When InGa5N4As2 (space group P1) is calculated with PET-OMat-S (machine-learned potential), the longitudinal wave velocity of the polycrystalline aggregate is 5.572 km s⁻¹, the transverse acoustic velocity v$_{T}$ in polycrystalline form is 3.116 km s⁻¹ and the elastic-constant Debye temperature T$_{D}$ is 411.9 K.

When Ag2Ga2S3Te (space group C2) (+1.5% biaxial strain in the (010) plane, other dimensions held) is calculated with AM05, the computed E$_{g}$^dir is 0.713 eV.

We ran HSE on orthorhombic CdZn$_{3}$Se$_{4}$ (space group Amm2) and found that its highest Gamma-point phonon wavenumber of the calculated cell is 221.6 cm^-1 and its alloy formation enthalpy from the P42/mnm parent compounds CdSe and ZnSe is 13.62 meV per atom.

When TiWSi2O8 (space group Imm2) is calculated with GGA-PBEsol (remark: doubtful), the E$_{form}$ is -2.5 eV atom⁻¹.

We ran MACE-MPA-0 (machine-learned potential) on GaSc3N4 (space group C2/m) and found that its E$_{form}$ is -1.4 eV atom⁻¹.

We ran HISS+SOC on Ga3AlN3As (space group P3m1) (+3.6% shear strain between [1-100] and [11-20]) and found that its computed bandgap energy is 0.0 eV.

When tetragonal AlW$_{2}$Ti$_{3}$ (space group P4/mmm) is calculated with GGA-PBEsol (remark: without LO-TO splitting), the top zone-centre optical mode is 318 cm^-1.

When tetragonal HgW$_{8}$ (space group I4/mmm) (+1.2% uniaxial strain along [001]) is calculated with SG4, the DOS within ~0.2 eV of E$_{F}$ is 0.750 states/eV per atom, the E$_{strained}$ − E$_{unstrained}$ is 2.207 meV per atom and the uniaxial normal stress (compression negative) is 3.674 GPa.